r²SCAN predicts that the Cl_O defect in a-In-Ga-Zn-O with a cation ratio of In:Ga:Zn = 2:3:1 (on a host O site, original nearest neighbours Ga (1.84 Å), Ga (1.85 Å) and In (2.16 Å)) (remark: a learned potential made the glass; not checked against measurements; one site in one model; the ion has left its site, so it's more like an interstitial near a neutral vacancy) has a transition level ε(+1/-1) measured down from the CBM of -0.49 eV.

r2SCAN ΔSCF on r2SCAN+rVV10 geometries predicts that an Al atom (in C3H7AlO; bonded to O, and to 3 O of the surface) of the adsorbed product of the step O-H* + O-AlMe(OiPr)* → (O)2Al(OiPr)* + CH4 (earlier: AlMe2(OiPr) monomer binds at O-H and loses Me as CH4) on amorphous SiO2 surface at a coverage of 4.1 OH per nm² (at a coverage of 0.69/nm²) (remark: its lab check passed, but had no case like this; one small patch, and a learned potential made the glass; the surface is metastable, as it has a lower form; its calibration, in a metal, may not carry over; the product may have lower forms) has an Al 2p3/2 binding energy (referenced to the vacuum level of the adsorbate-free surface, calibrated to one measured line) of 80.48 eV.

r2SCAN+rVV10//rev-vdW-DF2 gives cyclo[CH(SiH3)CHCHCHCH]* dissociation to cyclo[CH(SiH2)CHCHCHCH]* + H* over the Sc/Si-terminated (010) surface of ScSi (indexed with c < a < b) (remark: the same calculation in rev-vdW-DF2 missed its lab check; the program warned about an electronic state) an activation barrier relative to the adsorbed reactant of 0.36 eV and an E_TS − E(gas-phase reactant) of -1.93 eV.

HSE predicts that the Ti(i) defect in monoclinic HfO2 (spin magnetic moments of 1 and 0 μB in charge states +3 and +2, respectively) (remark: the spin is unsure) has a transition level ε(+3/+2) measured from the VBM of 3.20 eV and a transition level ε(+3/+2) measured down from the CBM of 2.52 eV.

transition-state theory on rev-vdW-DF2//r2SCAN+rVV10 predicts that ethanol adsorbed on β-Si3N4(0001) with 6.0 OH/nm² and 6.0 NH/nm² (1.50 nm² supercell, gas pressure 10 Pa) (remark: not checked against measurements; the slab has a lower form) has a lg θ_eq for molecular adsorption at 250 °C, with no reactions considered of -6.2.

PBEsol ΔSCF on r2SCAN+rVV10 geometries gives an N atom (in C8H23N4Ti; bonded to 2 C and Ti, and to W of the surface; one of 3 alike) of reacted Ti(NMe2)4 (split into C8H23N4Ti (on W) and H (on W)) on bare W(110) surface (at a coverage of 0.88/nm²) (remark: not checked against measurements; other products may be lower) a N 1s BE shift vs. N bonded to 2 C and Ti in Ti(NMe2)4(g) (adsorbate-free surface WF added) of 0.92 eV.

r²SCAN gives an O atom (neighbours Zn at 1.88 Å (which has 3 O), In at 2.06 Å (4 O), In at 2.13 Å (6 O); 2.95 Å from the defect) at an O vacancy (charge +1; the missing O was bonded to 1 In, 1 Ga and 1 Zn; nearest metals Zn at 1.8 Å, In at 1.9 Å, Ga at 2.4 Å, Zn at 3.0 Å and In at 3.3 Å) in amorphous multicomponent oxide with In, Ga and Zn cations in a mole ratio of 2:1:2 (remark: a learned potential made the glass; this form is never the stable one in HSE06) a l = 0 component of the spin population in the atom's PAW augmentation sphere of 0.007 electrons and a spin-up minus spin-down p occupancy of the atom's PAW sphere of 0.093 electrons.

HSE06 on r2SCAN geometries gives an In atom (bonded to 5 O at 2.07 to 2.29 Å) in amorphous multicomponent oxide with In, Ga and Zn cations in a mole ratio of 4:2:3 (sample 4, generated by quenching, no defect introduced) (remark: such values missed their lab check, which had only other elements; a learned potential made the glass) a ¹¹⁵In NMR quadrupolar coupling parameter C_Q of 341 MHz.

DD-r2SCAN predicts that the B(C) defect in 4H-SiC (at the k site of C, total magnetic moment 1 μ_B for q = 0 and 0 μ_B for q = -1) (remark: the carrier changes its orbital on the way; from an extrapolated curve; such barriers missed their lab check, and real ones can be far lower) has a hole capture barrier E_b (classical, CCD, initial charge state q = -1) of 0.12 eV.

HSE gives a H(i)-Cl(O) pair in alpha-Al2O3 (charge +1, spin 1/2, about C1 symmetry, nucleus: Al with 5 O at 1.78 to 2.04 Å, 1 H at 1.83 Å and 1 Cl at 2.26 Å, 1.83 Å from the atom with the most spin) (remark: this charge is never the stable one) a ²⁷Al quadrupolar coupling constant of -4.56 MHz, an asymmetry parameter η of 0.84, an integrated spin magnetization in the atom's Voronoi volume of 0.010 electrons, a local s-channel spin population (PAW-sphere projection) of -0.003 electrons, a site-projected net spin of p character (PAW sphere) of 0.005 electrons and a d contribution to the site's PAW-sphere spin magnetisation of 0.011 electrons.

PBE0-D3(BJ) predicts that gaseous Ti(MeCp)Me3 has a minimum Ti-C distance from the central atom to a ligand of 2.085 Å, a d_max(Ti-C), center to ligand of 2.385 Å, an IAO net atomic charge on the central titanium atom of 1.38 e and a Bader charge of the central Ti atom of 1.92 e.

PBE0-D3(BJ)//ωB97X-D3(BJ) gives the gas-phase dissociative ionization e⁻ + MoOCl(NEtMe) → MoCl(NEtMe)⁺ (rearranged) + O + 2 e⁻ (remark: not checked against measurements; a ground state's spin is unsure) a thermodynamic threshold (T = 0 K) of 12.97 eV.

optB88-vdW//PBE0-D3(BJ) gives the gas-phase reaction SiCl3N(C(CH3)(NCH3))(CH3) → SiCl3N(C(CH3)(N))(CH3) + CH3 (remark: not checked against measurements) an enthalpy of reaction at 298 K of 348.4 kJ mol⁻¹.

r2SCAN+rVV10 gives the reaction P=O + H2O → P(OH)-OH of one molecule with one P=O bond in B- and P-doped silica glass with B:P:Si = 3:2:14 (simulated as Si28B6P4O75) (at one 1.45 Å bond picked as typical, with the attacked P bonded to O at 1.45, O at 1.57, O at 1.57 and O at 1.58 Å, and the double bond's O to P at 1.45 Å, the 1st of 2 such, with the molecule beside it, before it reacts) (remark: the glass is a bond-switching model; other bonds change too) a distance from the attacked P to the double bond's O of 1.46 Å, a separation between the P under attack and the incoming molecule's O of 3.51 Å, a r(O_mol···H_transferred) of 1.00 Å and a distance from the double bond's O to the transferred H of 1.60 Å.

r²SCAN predicts that oxygen at the Σ19 (116)[1-10] symmetric tilt boundary of body-centered cubic Mo (most favorable segregation site, 1 solute per 0.61 nm²) has a minimum O-Mo distance from the solute of 2.00 Å, a net Bader charge of the O solute of -1.22 e and a Voronoi cell volume of the O solute of 13.0 Å3.

r²SCAN gives the Pd(Si) defect in nickel silicide (NiSi) (space group Pnma) (Δμ_i ≤ 0 and vacancy E_f ≥ 0 as the only bounds on the rich limits, no limits from other compounds) (remark: not checked against measurements; may not be converged with the cell's size) a defect formation energy of dissolved Pd, Ni-rich chemical potentials, bulk Pd reference of 0.23 eV and a defect formation energy of dissolved Pd, Si-rich chemical potentials, bulk Pd reference of 1.18 eV.